Simulation summary

At the DFT (PBEsol) level, GB diffusion of S in fcc Rh, Σ9 (221)[1-10] symmetric tilt boundary (remark: the same calculation in r2SCAN missed its lab check) shows a segregation energy referenced to the solute's lowest-energy site in bulk Rh (negative values favor segregation) of -1.70 eV.